Nd2NiRu (100) surface (space group P21/m) / DFT-r2SCAN / adsorption energy of intact H2S (r²SCAN): -0.57 eV
KSi2N3 (space group Cmc21) / DFT-r2SCAN / volume per atom: 11.2 Å³ per atom